monoclinic ScAlSe3 (No. 12) by r2SCAN → cell volume per atom 24.5 Å³/atom
orthorhombic ScIn4 (No. 65) by r2SCAN → cell volume per atom 23.4 Å³/atom
Rb2KCdF5 (P4/mmm) by r2SCAN → cell volume per atom 20.0 Å³/atom
tetragonal RbCaAs (No. 129) by r2SCANh → cell volume per atom 35.0 Å³/atom
Ti2CrH6 (P-3m1) by PBE → cell volume per atom 6.8 Å³/atom
tetragonal GdRu2P2 (No. 139) by r2SCAN → cell volume per atom 15.8 Å³/atom
orthorhombic NaNb2Se4 (No. 58) by r2SCAN+rVV10 → cell volume per atom 22.6 Å³/atom
hexagonal RbTe (No. 189) by r2SCAN → cell volume per atom 48.3 Å³/atom
hexagonal InC3Te (No. 187) by r2SCAN+rVV10 → cell volume per atom 20.1 Å³/atom
trigonal Hf6W2C7 (No. 164) by r2SCAN → cell volume per atom 12.4 Å³/atom
monoclinic NaLiBe2N2 (No. 4) by r2SCAN+rVV10 → cell volume per atom 9.7 Å³/atom
rhombohedral C3PN3 (No. 160) by r2SCAN+D4 → cell volume per atom 15.0 Å³/atom